Computed values

* Bi₂Si₃O₉ in P6₃/m, hexagonal: HSE06, with r2SCAN's spin-orbit correction theoretical photodiode Eg 4.72 eV
* PbBrCl in Pnma: HSE06, with r2SCAN's spin-orbit correction theoretical photodiode Eg 3.64 eV